Within rev-vdW-DF2, an ordered monolayer of the thiol C10H5F17S (R-SH → RS* + ½ H2, R = 1H,1H,2H,2H-perfluorodecyl) on (111) face of bare aluminum (coverage 3.63 molecules nm⁻², 1 per surface cell) is found to have a N_gauche in the tails of 0 per cell, an average number of bonds between adsorbate and surface, Nb of 2 per molecule and an average length of the bonds between the molecule's sulfur and surface aluminum of 2.46 Å.
Within rev-vdW-DF2, an ordered monolayer of the phosphonic acid C6H6F9O3P (R-PO(OH)2 → RPO3H* + ½ H2, R = 1H,1H,2H,2H-perfluorohexyl) on (111) face of bare silver (coverage 2.32 molecules nm⁻², 1 per surface cell) is found to have a N_gauche in the tails of 0 per cell, an average number of bonds between adsorbate and surface, Nb of 3 per molecule and an average length of the bonds between the molecule's oxygen and surface silver of 2.41 Å.
An ordered monolayer of the thiol C11H25NS (R-SH → RS* + ½ H2, R = 11-aminoundecyl) on (111) face of bare platinum (coverage 5 molecules nm⁻², 1 per surface cell) was studied in rev-vdW-DF2, where its N_gauche in the tails equals 0 per cell, its average number of bonds between adsorbate and surface, Nb equals 2 per molecule and its average length of the bonds between the molecule's sulfur and surface platinum equals 2.33 Å.
An ordered monolayer of the thiol C18H38S (R-SH → RS* + ½ H2, R = octadecyl) on (110) face of bare niobium (coverage 4.34 molecules nm⁻², 1 per surface cell) was studied in rev-vdW-DF2, where its N_gauche in the tails equals 0 per cell, its average number of bonds between adsorbate and surface, Nb equals 4 per molecule and its average length of the bonds between the molecule's sulfur and surface niobium equals 2.59 Å.
Within rev-vdW-DF2, an ordered monolayer of the phosphonic acid C4H11O3P (R-PO(OH)2 → RPO3H* + ½ H2, R = butyl) on (111) face of bare palladium (coverage 3.81 molecules nm⁻², 1 per surface cell) (remark: r2SCAN+rVV10's magnetism here may be an artefact) is found to have a N_gauche in the tails of 0 per cell, an average number of bonds between adsorbate and surface, Nb of 2 per molecule and an average length of the bonds between the molecule's oxygen and surface palladium of 2.14 Å.
An ordered monolayer of the phosphonic acid C12H27O3P (R-PO(OH)2 → RPO3H* + H*, R = dodecyl, H* on a surface anion) on bare GaN(10-10) (3.04 molecules per nm², 1 per cell) was studied in rev-vdW-DF2 (remark: protons moved, so the layer isn't quite the equation's product), where its N_gauche in the tails equals 0 per cell, its average number of bonds between adsorbate and surface, Nb equals 2 per molecule and its average length of the bonds between the molecule's oxygen and surface gallium equals 1.85 Å.
An ordered monolayer of the carboxylic acid C7H5F9O2 (R-COOH → RCOO* + H*, R = 1H,1H,2H,2H-perfluorohexyl, H* on a surface anion) on bare (101) surface of anatase TiO2 (coverage 2.07 molecules nm⁻², 2 per surface cell) was studied in rev-vdW-DF2, where its N_gauche in the tails equals 0 per cell, its average number of bonds between adsorbate and surface, Nb equals 2 per molecule and its average length of the bonds between the molecule's oxygen and surface titanium equals 2.07 Å.
An ordered monolayer of the thiol C11H24OS (R-SH → RS* + ½ H2, R = 11-hydroxyundecyl) on (111) face of bare nickel (coverage 5.5 molecules nm⁻², 2 per surface cell) was studied in rev-vdW-DF2, where its N_gauche in the tails equals 0 per cell, its average number of bonds between adsorbate and surface, Nb equals 3 per molecule and its average length of the bonds between the molecule's sulfur and surface nickel equals 2.31 Å.
An ordered monolayer of the thiol C11H25NS (R-SH → RS* + ½ H2, R = 11-aminoundecyl) on bare Cu(100) (4.51 molecules per nm², 2 per cell) was studied in rev-vdW-DF2 (remark: without the metal adatoms that real thiolates bind), where its N_gauche in the tails equals 0 per cell, its average number of bonds between adsorbate and surface, Nb equals 4 per molecule and its average length of the bonds between the molecule's sulfur and surface copper equals 2.35 Å.
Within rev-vdW-DF2, an ordered monolayer of the thiol C11H25NS (R-SH → RS* + ½ H2, R = 11-aminoundecyl) on (0001) face of bare cobalt (coverage 4.76 molecules nm⁻², 1 per surface cell) is found to have a N_gauche in the tails of 0 per cell, an average number of bonds between adsorbate and surface, Nb of 3 per molecule and an average length of the bonds between the molecule's sulfur and surface cobalt of 2.27 Å.
An ordered monolayer of the silanetriol C12H28O3Si (O-H* + R-Si(OH)3 → O-Si(OH)2R* + H2O, R = dodecyl) on hydroxylated monoclinic HfO2(001), with 7.6 bridging OH per nm² (3.79 molecules per nm², 1 per cell) was studied in rev-vdW-DF2 (remark: the silanes aren't cross-linked), where its N_gauche in the tails equals 0 per cell, its average number of bonds between adsorbate and surface, Nb equals 3 per molecule, its average length of the bonds between the molecule's silicon and surface oxygen equals 1.80 Å and its length of the bond between the molecule's oxygen atom and the surface hafnium atom equals 2.26 Å.
An ordered monolayer of the alcohol C12H26O (R-OH → RO* + H*, R = dodecyl, H* on a surface anion) on clean rutile GeO2 (110) surface (coverage 2.8 molecules nm⁻², 1 per surface cell) was studied in rev-vdW-DF2 (remark: sensitive to the slab's thickness), where its N_gauche in the tails equals 0 per cell, its average number of bonds between adsorbate and surface, Nb equals 1 per molecule and its length of the bond between the molecule's oxygen atom and the surface germanium atom equals 1.86 Å.